DFT results

With MACE-MPA-0 (machine-learned potential), we obtain for Sc2SeTe [P63/mmc] an elastic constant C44 of 55.85 GPa, a VRH Poisson's ratio of 0.287, a longitudinal acoustic velocity (polycrystalline average) of 4.586 km s⁻¹, an isotropic aggregate VS of 2.506 km s⁻¹ and a θD^el of 291.6 K.
Calculations on Pt3Cd [Cmmm] with DFT (r2SCAN) yield a total EPC strength λ of 0.303 and an electron mean free path at 300 K of 9.207 nm.